{"formula": "Al(CH3CH(CH2)CH3)3 adsorbed on Al/Cu-terminated η2-CuAl(001) (axes b < c < a)", "xc": "rev-vdW-DF2", "remark": "a pose with a barely broken bond is lower; some starts fell apart, so it may be short-lived", "minimum bond length from adsorbed-species aluminum to surface copper [Å]": 2.49, "shortest bond from adsorbate Al to surface Al [Å]": 2.74, "minimum bond length from adsorbed-species carbon to surface aluminum [Å]": 2.19, "longest Al-C bond length in the adsorbate [Å]": 2.25, "longest intra-adsorbate C-C bond length [Å]": 1.55}
{"formula": "amorphous In-Zn oxide (In:Zn = 1:2)", "case": "Zn atom (bonded to 4 O at 1.91 to 2.07 Å), defect-free, quenched sample 4", "xc": "HSE06 on r²SCAN geometries", "remark": "such values missed their lab check; a learned potential made the glass", "C_Q(⁶⁷Zn) [MHz]": -20.5}
{"formula": "P at the Σ3 (112) coherent twin (symmetric tilt about [1-10]) in bcc W", "case": "occupying W lattice sites, 2.71 solutes per nm²", "xc": "PBEsol + Landauer transport", "remark": "the same calculation in r2SCAN missed its lab check on pure metals' clean boundaries; may not be converged", "excess specific resistance relative to the clean boundary [fΩ m²]": 0.359, "RA [fΩ m²]": 1.32, "average electron reflection coefficient [%]": 54.9, "Landauer conductance per unit cross-sectional area [×10¹⁵ S/m²]": 0.4155}
{"formula": "gas-phase conversion of SiHCl3 to SiHCl2OCH2CH3 via protonolysis by CH3CH2OH with release of HCl", "xc": "transition-state theory with Eckart tunneling on ωB97M-V//ωB97X-D3(BJ)", "remark": "this method missed its lab check on rates; part of the path wasn't followed, so the barrier may be higher", "common logarithm of the high-pressure limiting rate coefficient in cm³ molecule⁻¹ s⁻¹ at 100 °C": -21.2, "common logarithm of the high-pressure limiting rate coefficient in cm³ molecule⁻¹ s⁻¹ at 200 °C": -19.9, "common logarithm of the high-pressure limiting rate coefficient in cm³ molecule⁻¹ s⁻¹ at 300 °C": -19.1, "common logarithm of the high-pressure limiting rate coefficient in cm³ molecule⁻¹ s⁻¹ at 400 °C": -18.4}
{"formula": "a free-standing (111) film of 5 cation layers cut from non-polar orthorhombic (Pbcn) ZrO2", "case": "indexed on a 5.0 × 5.6 × 5.2 Å cell, with 1 HF taken up on each face per 48 Å² cell", "xc": "r²SCAN+rVV10", "remark": "not checked against measurements; the Pbcn crystal isn't quite a minimum; the bare film is only metastable; it may have no barrier to the lower form; sensitive to the arrangement of H; only metastable", "ionization energy shift with respect to the bare film (referenced to the bulk band edge, average of both faces) [eV]": 0.05}
{"formula": "[Co(H2PO4)2(H2O)4]⁺ cation in water", "case": "octahedral, singlet, ligand bound by 2 phosphoryl O, protonated at phosphoryl O ×4; ligand, in any protonation state: phosphate", "xc": "ωB97M-V/SMD//B3LYP-D4 with no outer waters", "Wiberg bond order between Co and the ligand's phosphoryl O": 0.41, "smallest Co–O(water) Wiberg bond index (WBI)": 0.32, "highest Wiberg bond index (WBI) between Co and a coordinated water molecule": 0.37}
{"formula": "polar orthorhombic Hf0.5Zr0.5O2 (space group Pca2_1) with 3.12% of the cations replaced by Al and 1.56% of the anions replaced by H", "case": "zero pressure, one Zr16Hf15AlO63H SQS", "xc": "r²SCAN+rVV10", "unit-cell volume per cation site [Å³]": 33.27, "mean anion polar displacement (fluorite reference) [Å]": 0.276}
{"formula": "orthorhombic antipolar Hf0.5Zr0.5O2 (space group No. 61, Pbca) containing titanium on 12.5% of its cation sites", "case": "in-plane lattice fixed to the polar phase's (111) plane at -2% biaxial strain, most stable orientation of this phase, one Hf14Zr14Ti4O64 special quasirandom structure", "xc": "r²SCAN+rVV10", "effective CN of Ti": 6.4, "mean Ti bond length [Å]": 2.027, "effective CN of Hf": 6.8, "mean Hf bond length [Å]": 2.118, "effective CN of Zr": 6.8, "mean Zr bond length [Å]": 2.130}
{"formula": "theta-Al2O3", "sg": "C2/m", "case": "N on O's site next to Si on Al's site, in its lowest form at each charge", "xc": "DFT-HSE06", "remark": "the pair may not be bound; not checked against measurements", "shift of the defect formation energy on -1.5% hydrostatic volume change, q = +2, Fermi level pinned at the valence band maximum [meV]": 49, "shift of the defect formation energy on +1.5% hydrostatic volume change, q = +2, Fermi level pinned at the valence band maximum [meV]": -50, "formation energy at -2% (001) biaxial strain relative to the unstrained crystal, charge state +2, Fermi level at the valence band maximum [meV]": 445, "formation energy at +2% (001) biaxial strain relative to the unstrained crystal, charge state +2, Fermi level at the valence band maximum [meV]": -439, "ΔE_f (q = +2, E_F = E_VBM) at -1% strain under uniaxial stress along [100] [meV]": 133, "ΔE_f (q = +2, E_F = E_VBM) at +1% strain under uniaxial stress along [100] [meV]": -134}
{"formula": "antipolar orthorhombic (Pbca) ZrO2 with S on 3.12% of the anion sites", "case": "no external stress, supercell composition Zr32O62S2", "xc": "HSE06 on r²SCAN+rVV10 geometries", "remark": "not checked against measurements", "HOMO energy relative to the polar Pca2_1 phase, anion-aligned [eV]": -0.82, "conduction-band-minimum shift from the polar Pca21 phase's value, anion-aligned [eV]": -0.13}
{"formula": "HfO2", "case": "PKA on the O sublattice, baddeleyite-type monoclinic cell, a < b < c, β = 99°, recoil atom bonded to 4 Hf, 192-atom supercell at 0 K, PKA direction [1 0.58 -0.25], 31° off the direction to a bonded neighbour, impact parameter 1.0 Å to the O atom 2.8 Å ahead, single trajectory, PKA energy 35.7 eV", "xc": "DFT-r2SCAN", "remark": "not checked against measurements", "maximum potential energy along the trajectory relative to the perfect crystal [eV]": 25.94}
{"formula": "α-GaN", "case": "Mn–Si complex (Mn_Ga–Si_Ga), charge +1, spin 2, about Cs symmetry, nucleus: Si with 4 N at 1.75 to 1.79 Å, part of the defect, 3.2 Å from the atom with the most spin", "xc": "DD-PBE0 on HSE06 geometries", "local spin population from Voronoi analysis [electrons]": 0.009}